Calculated properties

compound & symmetry & case & functional & remark & result \\
\hline
Si2CGe & R3m & neutral Ge-on-Si antisite (next to 4 C), 32-atom cell & LDA & - & average DOS within approximately ±0.4 eV of the Fermi level 0.200 states/eV per atom \\
rhombohedral TiCrC2 & R-3m & molybdenum incorporated on the chromium sublattice, 1 in every 7 substituted & LDA & - & average DOS within approximately ±0.4 eV of the Fermi level 0.501 states/eV per atom \\
tetragonal iron(II) sulfide & P4/nmm & antimony incorporated on the sulfur sublattice, Sb doping level: 6.25% & LDA & - & average DOS within approximately ±0.4 eV of the Fermi level 0.666 states/eV per atom \\
orthorhombic VHf2NbC4 & Pmmm & nitrogen incorporated on the carbon sublattice (next to 4 Hf and 2 V), N doping level: 25% & PBEsol & - & average DOS within approximately ±0.4 eV of the Fermi level 0.463 states/eV per atom \\
trigonal molybdenum mononitride & P3m1 & neutral oxygen interstitial defect, cell size N_atoms = 36 & LDA & - & average DOS within approximately ±0.4 eV of the Fermi level 0.513 states/eV per atom \\
4H-Ag & P63/mmc & Cd substituting for Ag (site 2 of 2), 1 in 36 & LDA & - & average DOS within approximately ±0.4 eV of the Fermi level 0.265 states/eV per atom \\
LiTi3S6 & P-3m1 & - & LDA & - & average DOS within approximately ±0.4 eV of the Fermi level 0.362 states/eV per atom \\
hexagonal Na2CuTiS4 & P-6m2 & chlorine incorporated on the sulfur sublattice (next to 3 Ti), Cl doping level: 6.25% & r²SCAN & - & average DOS within approximately ±0.4 eV of the Fermi level 0.462 states/eV per atom \\
tetragonal Sr2TiMoO6 & I4/m & aluminum incorporated on the titanium sublattice, 1 in every 4 substituted & PBEsol & - & average DOS within approximately ±0.4 eV of the Fermi level 0.319 states/eV per atom \\
rhombohedral InGaSe3 & R3c & - & r²SCAN & - & average DOS within approximately ±0.4 eV of the Fermi level 0.026 states/eV per atom \\
alpha-tantalum & - & substitutional zirconium, Zr doping level: 12.5% & PBEsol & - & average DOS within approximately ±0.4 eV of the Fermi level 1.369 states/eV per atom \\
monoclinic W2MoGe2Si4 & Cm & neutral silicon vacancy (next to 5 Ge and 5 W), cell size N_atoms = 27 & PBE & - & average DOS within approximately ±0.4 eV of the Fermi level 0.350 states/eV per atom \\
L21 TiAlRu2 & - & niobium incorporated on the aluminum sublattice, Nb doping level: 25% & PBE & doubtful & average DOS within approximately ±0.4 eV of the Fermi level 0.419 states/eV per atom \\
rhombohedral Nb2CAl & R-3m & - & LDA & - & average DOS within approximately ±0.4 eV of the Fermi level 0.545 states/eV per atom \\
NbSiC2 & P63mc & Ta substituting for Nb (site 2 of 2), 25% Ta & r²SCAN & - & average DOS within approximately ±0.4 eV of the Fermi level 0.367 states/eV per atom \\
ferrite (iron) & - & substitutional lithium, Li doping level: 12.5% & PBE & doubtful: the average over energy may be far from the value at the Fermi level itself, and can even change the other way & average DOS within approximately ±0.4 eV of the Fermi level 0.837 states/eV per atom; spin polarization P close to the Fermi level 6.83 % \\